DFT results

Q: What does PBE give for ZrNbN2 (P4/mmm) (-3% uniaxial strain along [110]) (remark: doubtful)?
A: The E_strained − E_unstrained is 19.78 meV/atom.

Q: What does MACE-MPA-0 (machine-learned potential) give for Al3GaO6 (R-3)?
A: The formation energy is -2.9 eV atom⁻¹.

Q: What does SevenNet-l3i5 (machine-learned potential) give for TiTaNbSi6 (P2) (remark: without LO-TO splitting)?
A: The top zone-centre optical mode is 396 cm-1.

Q: What does PBE+U give for SrFeCrF7 (C2/c)?
A: The magnetic moment per atom is 0.0 μ_B/atom.

Q: What does PBE give for Pt4GeSi3 (Pm) (-2.4% uniaxial strain parallel to [100])?
A: The volume per atom is 16 Å3/atom.

Task: estimate the LDA result for Sc2InGaO6 (R3).
Answer: electron effective mass 0.39 m_e

Task: estimate the PBE result for GeSi4 (R-3m) (sheared by +5.4% between the [11-20] and [1-100] axes) (remark: doubtful: the gap is so narrow that the bands may be crossed or inverted).
Answer: theoretical smallest valence-to-conduction band gap at the same k-point 0.993 eV

Task: estimate the PBEsol result for cubic PbTiO3 (Pm-3m).
Answer: theoretical smallest valence-to-conduction band gap at the same k-point 1.560 eV